Simulation summary

With r²SCAN, we obtain for SiGe (space group F-43m) doped with 3.7×10²⁰ cm⁻³ Zn occupying 1.56% of the Ge sublattice (ordered alloy, neutral dopants in a periodic supercell, undoped r2SCAN lattice parameters, without SOC) (remark: not checked against measurements) a Fermi level below the valence band edge (undoped host with as many holes in jellium) of 0.295 eV. Calculations on the phosphorus–boron complex (PSi–BC) in 3C-SiC (F-43m) (3C polytype, charge +1, spin 1/2, about Cs symmetry, nucleus: Si with 3 C at 1.89 Å and 1 B at 1.95 Å, 1.95 Å from the atom with the most spin) with r2SCAN on HSE06 geometries (remark: probably depends on the cell's size; the isotropic part lacks core polarization) yield an isotropic ²⁹Si hyperfine coupling a of 18.5 MHz and an axial ²⁹Si hyperfine coupling b (A∥ = a + 2b) of 0.63 MHz. Calculations on Mn migration by the interstitial mechanism in TaN (P-6m2) with r²SCAN yield a Bader charge of Mn (at the transition state) of -0.23 e, a magnetic moment of Mn (at the transition state) of 1.34 μB, a relaxation volume (at the transition state) of 20.6 Å³, a shortest Mn-N distance (at the transition state) of 1.81 Å and a shortest Mn-Ta distance (at the transition state) of 2.24 Å. Calculations on the reaction N-H* + Ga(NMe2)3 → N-Ga(NMe2)2* + HNMe2 (first ligand exchange) on β-Si3N4(0001) slab with 6.0 NH2 and 6.0 NH surface sites per nm² (1.50 nm² supercell) with HSE06-D3(BJ)//r2SCAN+rVV10 yield a calculated gap of the thin slab with its surface states (before the step) of 4.14 eV, a highest occupied level of the slab (before the step, relative to vacuum) of -4.86 eV, a lowest unoccupied level of the slab (before the step, relative to vacuum) of -0.73 eV, a calculated gap of the thin slab with its surface states (at the transition state) of 4.16 eV, a calculated gap of the thin slab with its surface states (after the step, with any gaseous product gone) of 4.07 eV and a highest occupied level of the slab (after the step, with any gaseous product gone, relative to vacuum) of -4.90 eV. Calculations on silver replacing hafnium (AgHf) in ordered Hf0.5Zr0.5O2 (Pc) (polar orthorhombic phase, Hf and Zr in alternate (001) planes, charge -2, spin 1/2, about C1 symmetry, nucleus: Ag with 5 O at 2.10 to 2.43 Å, part of the defect and with the most spin) with r2SCAN on HSE06 geometries (remark: transition-metal guests' couplings missed their lab check; the orbital term is left out, and may be large) yield an isotropic ¹⁰⁷Ag hyperfine coupling a of 106 MHz and an axial ¹⁰⁷Ag hyperfine coupling b (A∥ = a + 2b) of 31.5 MHz. Calculations on a single O adatom on bare wurtzite ZnO(10-10) with r2SCAN+rVV10 (remark: this method missed its lab check on barriers; the search for paths was incomplete; assumes that the spin changes freely along the path) yield a hopping diffusion barrier in the easiest direction of 0.693 eV and a hopping diffusion barrier in the second easiest direction of 0.705 eV. With PBEsol ΔSCF on HSE06 geometries, we obtain for a Si atom (bonded to 1 O at 1.64 Å and 3 Si at 2.35 to 2.38 Å; bonded to the added O; 1.1 Å into the Si from the interface) at an N dangling bond (backed by two Si) with O in place of the N (charge 0; 0.1 Å into the amorphous SiO2 from the interface) in a stack of nitrided SiO2 on (110) silicon (remark: atoms' shifts narrowly missed their lab check; one small model of the interface; the frozen core made Si's shifts 12% too large in test molecules) a core-level Si 2p binding-energy shift (relative to the same atom without the defect) of 0.42 eV, an initial-state part of the Si 2p shift (relative to the same atom without the defect) of 0.40 eV and a final-state (screening) part of the Si 2p shift (relative to the same atom without the defect) of 0.02 eV. Calculations on polar o-HfO2 with 6.25% of the cations replaced by Ca and 3.12% of the O sites left vacant as compensation (film constrained in plane to the (111) net of the polar phase, biaxially strained by -2%, own lowest-energy orientation, alloy modeled by one Hf30Ca2O62 SQS) with HSE06 on r2SCAN+rVV10 geometries (remark: not checked against measurements) yield an energy relative to the polar Pca21 film of 0.0 meV per formula unit. Calculations on the exchange reaction SnH(CH3)3(g) + SiH4(g) → SnH2(CH3)2(g) + SiH3CH3(g) with r2SCAN-D4//ωB97X-D3(BJ) (remark: not checked against measurements) yield a reaction enthalpy at 298 K of -18.5 kJ/mol. Calculations on the cleavage of the Si-N bond of Si(NH2)3-N(SiH3)2, a silicon nitride model cluster, by H₂O with acetic acid assistance in water (associative pathway, 3 additional explicit waters, etchant concentration 1 mol/L) with PBE0-D3(BJ)/SMD//B3LYP-D4 (remark: this method missed its lab check; in ωB97M-V/SMD it lies below a neighboring minimum, so is no barrier from that side) yield a Gibbs energy of the second transition state relative to the separated reactants (H transfer, 25 °C) of -11.3 kJ/mol. With r2SCAN+rVV10 with HSE06 band edges + a hydrogenic model with r2SCAN's band mass, we obtain for an interstitial gold atom (Au_{i}) in ordered GeSe0.75S0.25 (P-1) (chemically ordered alloy) (remark: a lower state may be missing; spin-orbit coupling matters here, and is left out; less sure for a partly filled d or f shell) a transition level above valence band (+1/0) of 1.44 eV and a transition level below conduction band (+1/0) of 0.01 eV. Calculations on a C atom (bonded to H and 2 C, and to Ge of the surface) of intact adsorbed RuCp2 on adsorbate-free (100) surface of Si0.5Ge0.5 with p(2×2)-ordered tilted dimers (coverage = 0.82/nm2) with r2SCAN ΔSCF on r2SCAN+rVV10 geometries (remark: not checked against measurements; one random arrangement of the alloy; partly dissociated, with a bond stretched by over 18%) yield a core-level C 1s binding-energy shift (relative to C bonded to H, 2 C and Ru in gaseous RuCp2) of -0.84 eV, an initial-state part of the C 1s shift (relative to C bonded to H, 2 C and Ru in gaseous RuCp2) of 1.23 eV and a final-state (screening) part of the C 1s shift (relative to C bonded to H, 2 C and Ru in gaseous RuCp2) of -2.07 eV. Calculations on perovskite SrTiO3 with 4 Bi for Sr and 4 Sc for Ti in 8 formula units (one quasi-random cell, stress-free, space group Cc, pseudocubic axes a ≤ b ≤ c) with PBEsol on r2SCAN+rVV10 geometries (remark: not checked against measurements) yield a mean Born effective charge of O along a of -2.88 e, a mean Born effective charge of O along b of -2.79 e and a mean Born effective charge of O along c of -2.79 e. Calculations on the reaction Ni(acac)2* → Ni(CH3C(O)CC(CH3)O)(acac)* + H* on Al/Ni-terminated NiAl(110) precovered with 11.0 H per nm² (1.64 nm² cell, acac: acetylacetonate) with r2SCAN+rVV10//rev-vdW-DF2 (remark: the same calculation in rev-vdW-DF2 missed its lab check on clean surfaces' barriers) yield an activation barrier from the adsorbed reactant of 2.62 eV, an energy of the transition state relative to the gas-phase reactant of 0.48 eV and an energy of the transition state less that on the clean surface, both relative to the gas of 0.63 eV. Calculations on the elementary step CH3OH* → CH3O* + H* on CH2CHCH2-covered Ir(211) with 1.8 preadsorbed CH2CHCH2 per nm² (surface cell area 1.09 nm²) with rev-vdW-DF2 (remark: this method missed its lab check on clean surfaces' barriers; any barrier to entering the layer is left out) yield an energy of the transition state relative to the gas-phase reactant of -0.31 eV. With HISS, we obtain for interstitial H near the SiO2/GaN interfaces on both polar faces (4.8 Å inside GaN from interface 2, where its N face (000-1) meets SiO2, charge +1 geometry bonded to 1 N, charge -1 geometry bonded to 3 Ga) (remark: one site in one model; the same calculation in HSE06 missed its lab check) an effective correlation energy U (charge 0) of -1.81 eV.